First-principles data

[LDA on r2SCAN+rVV10 geometries] freestanding (100)-oriented HfO2 thin film 6 cation layers thick, cut from the ferroelectric orthorhombic Pca2_1 phase, polar axis c, 1×2 cell, bare, doped with 2 Y for Hf and 1 O vacancy per 51 Å² cell, dopants in the outermost cation layer (remark: not checked against measurements; the doped film is only metastable): E_sol vs. Y2O3 (bixbyite, consumed) and HfO2 (monoclinic, released) = -0.070 eV per Y, change in vacuum-level offset upon doping (face nearer the dopants minus far face) = -1.14 eV
[ωB97M-V//ωB97X-D3(BJ)] the gas-phase dissociative electron attachment e⁻ + SiMe(OEt) → Si(OEt)⁻ + CH3 (remark: not checked against measurements): thermochemical threshold at 0 K = 2.87 eV
[r2SCAN meta-GGA] LiNbO3 (R3c), LiNbO3-type structure, in compression along [10-10], other stresses relaxed (remark: not checked against measurements; in r2SCAN an instability sets in before the peak): theoretical strength as a fraction of the modulus of elasticity E = 0.292
[RPBE-D3//r2SCAN+rVV10] N,N'-diisopropyl-N'',N''-dimethylguanidine adsorbed on α-cristobalite SiO2(101) with 4.9 single silanols per nm², coverage 0.61 per nm², intact (remark: the same calculation in r2SCAN+rVV10 missed its lab check; at best metastable, as a reacted form is lower in r2SCAN+rVV10): adsorbate binding energy Eb (more negative = stronger binding) = -1.16 eV
[rev-vdW-DF2] dissociation of adsorbed CH2NH2 into adsorbed CHNH2 and H on Mo/Si-terminated tetragonal MoSi2(110) (remark: not checked against measurements): ΔE of reaction with adsorbates at infinite separation = 0.19 eV
[ωB97M-V//ωB97X-D3(BJ)] gas-phase DI process e⁻ + SiF4(NH3) → 2e⁻ + SiF4⁺ + NH3 (remark: not checked against measurements; unsure, as CCSD(T) disagrees): thermochemical threshold at 0 K = 15.44 eV
[RPBE on r2SCAN geometries] MoN (Pnma), dissolved Ru, rich limits set by the pure elements or spontaneous vacancies, ignoring other compounds (remark: the same calculation in r2SCAN missed its lab check; the perfect host can distort, which makes this less sure; this route is in doubt): Mo-rich equilibrium activation enthalpy of diffusion via V_Mo, with its most stable site as the zero of energy = 2.95 eV, equilibrium activation energy Q for diffusion via Mo vacancies in the N-rich limit, measured from its lowest-energy site = 2.51 eV
[r2SCAN with HSE06 band edges] cubic La2O3 (Ia-3), interstitial Li (remark: a lower state may be missing; a further charge may be stable): maximum stable charge state = 1 e, lowest stable defect charge state = 0.00 e